First-principles data

Task: estimate the r2SCAN molecular dynamics result for one impact of a neutral 25 eV F atom on clean m-HfO2(-111) (incident along the normal, on a line that passes 0.80 Å from O 1.2 Å below the top and 1.59 Å from Hf 1.2 Å below the top, slab at 0 K) (remark: one trajectory, not a mean).
Answer: largest depth attained by F along the inward normal from the uppermost host atom (negative above it) 2.93 Å, minimum projectile–Hf separation during the impact 1.58 Å, minimum projectile–O separation during the impact 1.24 Å, largest recoil energy imparted to any one oxygen atom of the target 10.87 eV and largest recoil energy imparted to any one hafnium atom of the target 1.23 eV